| Crystal | Space group | Case | Functional | E(ε) − E(0) [meV/atom] | Mean in-plane stress σ∥ (positive = tensile) [GPa] |
|---|---|---|---|---|---|
| brookite TiO2 | Pbca | -1.5% biaxial strain in the (100) plane | DFT-PBE | 4.317 | -4.303 |